Calculated properties

[MACE-MPA-0 (machine-learned potential)] ZnCaO2 in R-3m: Voigt–Reuss–Hill shear modulus = 41.00 GPa, polycrystalline Young's modulus (Hill) = 111.7 GPa, C11 = 208.3 GPa, C12 = 112.6 GPa, C13 = 79.93 GPa, C33 = 251.0 GPa
[PET-MAD-S 1.6 (machine-learned potential)] W3MoO12 in P4/mmm: Voigt–Reuss–Hill shear modulus = 116.7 GPa, polycrystalline Young's modulus (Hill) = 297.2 GPa, C11 = 566.5 GPa, C12 = 44.07 GPa, C13 = 44.84 GPa, C33 = 564.9 GPa